Simulation summary

harmonic transition-state theory on rev-vdW-DF2 predicts that the loss of one H atom from adsorbed CH₂ to the Rh(100) surface, leaving CH* and H* (remark: this method missed its lab check on barriers) has a log10 k_fwd (s⁻¹) at 200 °C of 13.0, a log10 k_fwd (s⁻¹) at 300 °C of 13.1, a log10 k_fwd (s⁻¹) at 400 °C of 13.1 and a common logarithm of the rate constant of the back reaction in s⁻¹ per site, at 300 °C and unit coverages of 5.9.

harmonic transition-state theory on RPBE//rev-vdW-DF2 gives the reaction CH* → C* + H* on Co/Si-terminated CoSi(100) precovered with 15.4 Si per nm² (1.17 nm² cell) (remark: the surface itself rearranges; the layer rearranges into a higher form than its reference, and a lower one may exist) a common logarithm of the rate constant of the back reaction in s⁻¹ per site, at 300 °C and unit coverages of 2.0.

r2SCAN molecular dynamics gives a lattice N atom given an initial recoil energy in boron nitride (hexagonal BN structure, bonded to 3 B, 192-atom cell at 0 K, at r2SCAN+rVV10's lattice, kicked along [-0.1 -0.52 0.62 1], 77° from pointing at a bonded neighbour, on a line that passes 1.2 Å from the B atom 3.0 Å ahead, one trajectory after a recoil of 24.8 eV) a time of maximum potential energy of 52.4 fs, a distance of the primary knock-on atom (PKA) from its initial position when the potential energy is highest of 3.14 Å, a minimum B–B distance reached in the cell of 2.01 Å, a minimum B–N pair separation r_min attained in the simulation box of 1.19 Å and a minimum N–N distance reached in the cell of 1.33 Å.

r2SCAN molecular dynamics predicts that a lattice N atom given an initial recoil energy in disilicon dinitride oxide (sinoite structure, axes c < b < a, bonded to 3 Si, 200-atom cell at 0 K, kicked about 3° off the line of one of its bonds, away from that neighbour, 60° from pointing at a bonded neighbour, 14° from the c axis, on a line that passes 1.1 Å from the N atom 2.5 Å ahead) (remark: this method missed its lab check in oxides) has a TDE for any surviving defect of 15.0 eV and an E_d (Frenkel defect, not necessarily of the primary knock-on atom) of 15.0 eV.

PBE0-D3(BJ)//ωB97X-D3(BJ) (ωB97X-V for some structures) gives the gas-phase reaction MoO2(acac)2 + SiH3NHSiH3 → MoO2(N(SiH3)2)(acac) + Hacac (second reactant: a molecular model of an imide bridge; surface modeled: silicon nitride; Hacac: acetylacetone (enol), acac: acetylacetonate) (remark: not checked against measurements; the saddle lies below the separated products) an activation enthalpy at 298 K relative to the separated reactants on the singlet surface of 11.2 kJ/mol.

r2SCAN meta-GGA gives F bound to the Zr vacancy in zirconium disilicide (space group Cmcm) (F next to 1 Si, host Si displaced off the lattice sites) (remark: not checked against measurements) a ZPE-uncorrected E_bind(F_i–vacancy) with attraction taken as positive of 1.24 eV and a ZPE-corrected binding energy of interstitial fluorine to the vacancy (positive for attraction) of 1.24 eV.

rev-vdW-DF2//r2SCAN+rVV10 gives the etch step *PdBr + *Br → PdBr2(g) (the Pd is an adatom, and takes Br from the terrace) on Pd(111) with a terrace Br coverage of 3.8 nm⁻² (1.05 nm² cell) (remark: not checked against measurements; its electronic state is in doubt) an energy change of the surface reaction up to the adsorbed products, without desorption of -0.34 eV and a reaction energy to the adsorbed product in its lowest form found of -0.41 eV.

HSE06 on r2SCAN geometries gives gallium(III) phosphide (space group P6₃mc) (wurtzite structure, in tension along [0001], other stresses relaxed) (remark: the same calculation in r2SCAN missed its lab check) a theoretical tensile strength (estimated at the strain of the r2SCAN stress peak) of 16.5 GPa.

LDA on r2SCAN+rVV10 geometries gives a shorted capacitor of wurtzite Al0.67Sc0.33N (0001) between Ti-ended TiN(111) electrodes (8 cation planes thick, ordered alloy with zigzag chains of the rarer cation, rock-salt TiN strained to fit the film, single domain, with Si in place of all the outermost cations at its top interface, at the top electrode) (remark: the same calculation in r2SCAN+rVV10 missed its lab check; the electrode is strained by up to 5.6%; an interface reacted; carriers spilled into the film in r2SCAN+rVV10, so barriers and fields reflect a pinned band edge, not the interface; includes any change in the interface's bonding) a Δφ_Bn on switching P from pointing toward the electrode to pointing away from it of -2.02 eV.

rev-vdW-DF2//r2SCAN+rVV10 gives the reaction 1/2 S2(g) → S(surface) on S adsorbed on clean Ag(111), coverage 4.6 nm⁻² (0.86 nm² cell) (remark: r2SCAN+rVV10 missed its lab check; a rebuilt layer, which a real surface needn't reach) an integral reaction energy at this coverage, averaged from zero coverage of -1.20 eV and a coverage-averaged reaction energy, 3.5 nm⁻² → this coverage of -1.12 eV.

GGA-PBEsol predicts that m-phase HfO₂ (P21/c) containing barium at 3.12% and molybdenum at 3.12% of all cations (stress-free, one quasi-random Hf30BaMoO64 cell) (remark: not checked against measurements) has a shortest edge length of the pseudo-cubic unit cell of 5.119 Å, a length of the middle pseudocubic axis of 5.199 Å and a long-axis lattice parameter of the pseudocubic cell of 5.264 Å.

r2SCAN meta-GGA gives layered hexagonal phase of AlN containing lithium at 8.33% and silicon at 16.7% of the cation sites, constrained to stay flat (stress-free, one quasi-random Al36Si8Li4N48 cell) (remark: not checked against measurements) a lattice parameter a of 3.279 Å and a lattice constant c of 4.093 Å.

r2SCAN with half a core hole predicts that an O atom (neighbours Ga at 1.82 Å (which has 4 O), Ga at 1.84 Å (4 O); 3.78 Å from the defect) at an O vacancy (charge 0; the missing O was bonded to 2 In and 1 Ga; nearest metals In at 1.6 Å, Ga at 1.8 Å, In at 2.7 Å, Ga at 3.0 Å and Ga at 3.3 Å) in amorphous indium gallium oxide with an atomic In:Ga ratio of 1:2 (1 eV broadening, energy scale calibrated to ZnO's measured peak) (remark: such values missed their lab check; a learned potential made the glass) has an E_onset (O K-edge, σ = 0.25 Mb) of 531.93 eV, a normalized first moment of the O K-edge XAS spectrum over 528–548 eV of 538.58 eV, a location of the 1st of 2 maxima in the O K-edge absorption cross-section of 537.0 eV and an E_peak (O K-edge XAS, 2nd of 2 peaks) of 542.4 eV.

r2SCAN meta-GGA predicts that an O atom (bonded to 4 In; 2.83 Å from the defect) at interstitial H (charge -1; as a hydroxyl; nearest metals In at 2.6 Å, In at 2.7 Å, In at 2.9 Å, In at 3.2 Å and In at 3.2 Å) in amorphous In2O3 (remark: not checked against measurements; a learned potential made the glass; metals trap two of the electrons, and in HSE06 such forms are almost never as stable as charge +1; includes a lasting rearrangement of the glass; without the cell's charged background, about 0.2 eV higher per unit of positive charge; with the core hole its sign may differ) has an initial-state ΔBE(O 1s) vs. the O mean in the defect-free film of -0.09 eV and an initial-state contribution to the O 1s binding energy shift, referenced to the same atom with no defect present of -0.10 eV.

GGA-PBEsol predicts that a CuScP₂Se₆ monolayer isostructural with monolayer CuInP₂S₆ (relaxed from a polar start, dipole pointing up) (remark: not checked against measurements; another form is lower than the polar one) has a lattice parameter a of 6.351 Å, a vertical distance between the topmost and bottommost atoms of 3.51 Å, an out-of-plane 2D polarization (positive upward) of 3.8 pC/m and a voltage of the top-side vacuum with respect to the bottom-side vacuum of 0.429 V.

optB88-vdW//rev-vdW-DF2 gives I loss from MoI₄* to give MoI₃* and I* on the Si-terminated (110) facet of Mo₃Si already carrying 8.9 Si adatoms per nm² (1.35 nm² cell) (remark: the same calculation in rev-vdW-DF2 missed its lab check on clean surfaces' barriers) an activation energy from the adsorbed reactant of 0.10 eV, a TS energy vs. gas-phase reactant of -2.60 eV and a transition-state energy relative to that on the clean surface, both referenced to the gas phase of 1.07 eV.